Simulation summary

r2SCAN meta-GGA predicts that Cu6IO8Br (space group Fm-3m) has a V<sub>zz</sub>(O) of -0.99 ×10²¹ V/m², an EFG asymmetry (O) of 0.67, a magnitude of the O quadrupole coupling constant of 0.614 MHz and a highest NQR transition frequency for O of 0.171 MHz.